Hydridodimethylaluminium adsorbed on a full inhibitor layer of (dimethylamino)trimethylsilane (bound by SiMe3(NMe2) + H* → SiC3H9* + C2H7N; 0.7 per nm²) on methylated a-SiO2 representing SiOCH, with surface densities of 2.8 nm⁻² for Si-CH3 and 1.4 nm⁻² for OH (1.45 nm² cell) was studied in transition-state theory on HSE06-D3(BJ)//r2SCAN+rVV10 (remark: not checked against measurements; one patch of a glass that a learned potential made; the slab may have a lower form; with estimated vibrations), where its Arrhenius activation energy Ea,des for desorption of the intact molecule, T = 250 °C equals 0.84 eV, its 150 °C rate constant for desorption as the intact molecule, as log10(k/s⁻¹) equals 8.9, its 250 °C rate constant for desorption as the intact molecule, as log10(k/s⁻¹) equals 10.9 and its 350 °C rate constant for desorption as the intact molecule, as log10(k/s⁻¹) equals 12.2.
Within transition-state theory on rev-vdW-DF2//r2SCAN+rVV10, bis(ethylcyclopentadienyl)ruthenium adsorbed on a full inhibitor layer of aniline (bound by aniline → aniline*; 3.3 per nm²) on a-HfO2 with 6.7 F/nm² (1.19 nm² cell) (remark: not checked against measurements; one patch of a glass that a learned potential made; the slab has a lower form; with estimated vibrations) is found to have an Arrhenius activation energy Ea,des for desorption of the intact molecule, T = 250 °C of 0.64 eV, a 150 °C rate constant for desorption as the intact molecule, as log10(k/s⁻¹) of 10.6, a 250 °C rate constant for desorption as the intact molecule, as log10(k/s⁻¹) of 12.1 and a 350 °C rate constant for desorption as the intact molecule, as log10(k/s⁻¹) of 13.1.
Within transition-state theory on optB88-vdW//r2SCAN+rVV10, dimethylbis(methylcyclopentadienyl)hafnium adsorbed on a full inhibitor layer of acetylacetone (enol) (bound by Hacac → C5H7O2* + ½ H2; 2.7 per nm²), less one molecule per cell, on bare W(110) (1.48 nm² cell) (remark: not checked against measurements; with estimated vibrations) is found to have an Arrhenius activation energy Ea,des for desorption of the intact molecule, T = 250 °C of 1.52 eV, a 150 °C rate constant for desorption as the intact molecule, as log10(k/s⁻¹) of 2.0, a 250 °C rate constant for desorption as the intact molecule, as log10(k/s⁻¹) of 5.5 and a 350 °C rate constant for desorption as the intact molecule, as log10(k/s⁻¹) of 7.8.
Within transition-state theory on optB88-vdW//r2SCAN+rVV10, (1,3-cyclohexadiene)(p-cymene)ruthenium adsorbed on TiN(111) terminated by a full O overlayer where the next N plane would sit, with one H per three O (0.93 nm² cell) (remark: not checked against measurements; crowded by its periodic images) is found to have an Arrhenius activation energy Ea,des for desorption of the intact molecule, T = 250 °C of 1.41 eV, a 150 °C rate constant for desorption as the intact molecule, as log10(k/s⁻¹) of 1.6, a 250 °C rate constant for desorption as the intact molecule, as log10(k/s⁻¹) of 4.8, a 350 °C rate constant for desorption as the intact molecule, as log10(k/s⁻¹) of 7.0 and a 450 °C rate constant for desorption as the intact molecule, as log10(k/s⁻¹) of 8.5.